Simulation summary

HSE06 (on a learned potential's structures, which DFT didn't relax again where its forces were small, with any size correction from that potential's own relaxations, and in HSE06's lattice) run on Ca2In2O5 [Pnma, #62] finished: E_m (H_i, lowest-barrier path, HSE06) = 0.48 eV